DFT results

| Compound | Symmetry | System | Theory | Remark | Result |
|---|---|---|---|---|---|
| Ba2Sr2Cd4Si3Ge | I4mm | - | PET-OMAD-S (machine-learned potential) | - | enthalpy of formation -0.38 eV/atom |
| calcium bismuth oxide (Ca4Bi6O13) | No. 38 | at 15 GPa | HSE | without LO-TO splitting | highest Γ-point phonon frequency 758 cm⁻¹ |